Computed values

Compound; Space group; Functional; Result
Ti5Al3; I4/mmm; r2SCAN; B_0 118 GPa
Li2Bi2Ta2O9; Pbam; r2SCAN; magnetic moment 0.00 μB/atom
SnB6O4N4; P1; r2SCAN; "G-modulus 38 GPa; tensile modulus 96 GPa"
Cs4TaSbCl12; P4/mmm; r²SCAN+rVV10; formation energy -1.92 eV per atom
GeH3AsO6; Pc; r²SCAN+rVV10; "crystal density 4.82 g/cm^3; signed distance to the hull of all other phases (positive above) 70 meV/atom; cohesive energy of the solid 4.14 eV per atom"
K2Ba3S6; Pmm2; PET-MAD, harmonic (on a structure that the potential relaxed and DFT didn't); "lowest zone-center optical phonon frequency (MLIP, imaginary shown as negative) 38 1/cm; ω_max(Γ) (MLIP, no LO-TO splitting) 463 1/cm; lowest cell-doubling zone-boundary phonon frequency (MLIP, imaginary modes shown as negative) 17 1/cm; MLIP minimum phonon frequency ω_min (negative if imaginary, otherwise 0) 0 1/cm; phonon ω_max (MLIP) 463 1/cm; average vibrational frequency calculated with a machine-learned force field 149 1/cm"
tetragonal LiNH2; -; r2SCAN; "G-modulus 16.4 GPa; tensile modulus 41 GPa"
NaMn2CoPH5; I4mm; r²SCAN+rVV10; V/N 9.6 A^3/atom